Calculated properties

orthorhombic GaAl5As6 (Pmm2), +1.2% biaxial strain parallel to (001) by DFT-LDA -> calculated electronic band gap 1.18 eV
rhombohedral Be2HgZn2Se5 (R3m), -1.5% [11-20] uniaxial strain by HSE06 hybrid DFT -> calculated electronic band gap 1.46 eV
C2H7N3O2 (P-1) by HSE06+D3(BJ) -> calculated electronic band gap 5.24 eV
trigonal Mg4Nb2O9 (P321), ordered P321 structure with 50% unlike-atom pairs by HSE06 hybrid DFT -> calculated electronic band gap 1.63 eV
monoclinic C2H6Hg (P21/c) by rVV10 -> calculated electronic band gap 3.72 eV
orthorhombic SrSn2Se3 (Immm), -2.4% [010] uniaxial strain by HSE06 hybrid DFT -> calculated electronic band gap 0.92 eV
orthorhombic SnBrI (Pnma) by vdW-DF2 -> calculated electronic band gap 2.26 eV
4H-Ge (P63/mmc), sheared by +4.5% between the [11-20] and [1-100] axes by r2SCAN meta-GGA -> calculated electronic band gap 0.00 eV
monoclinic CF2OS (P21/c) by rVV10 -> calculated electronic band gap 2.94 eV
monoclinic Pb2Sn6Se7S (Cm), +2% biaxial strain parallel to (010) by DFT-LDA -> calculated electronic band gap 0.38 eV
trigonal GeSiC (P-3m1), -1.2% biaxial strain parallel to (0001) by r²SCAN+rVV10 -> calculated electronic band gap 0.00 eV
tetragonal NbPt5Pd2 (I4/mmm) by MS-PBEl -> calculated electronic band gap 0.00 eV
L10 VRh, under 6 GPa by HSE06 hybrid DFT -> calculated electronic band gap 0.00 eV
monoclinic Na2MnSnO4 (P2/m), spin-paired calculation by DFT (PBEsol) -> calculated electronic band gap 0.00 eV
Sn2MnSe3S3 (Cm), +1.5% biaxial strain in the (001) plane, other dimensions held by DFT-LDA (remark: doubtful: the gap is so narrow that the bands may be crossed or inverted) -> calculated electronic band gap 0.02 eV
monoclinic Hg5Sn2S7 (C2/m), under 2 GPa by r2SCAN meta-GGA -> calculated electronic band gap 0.00 eV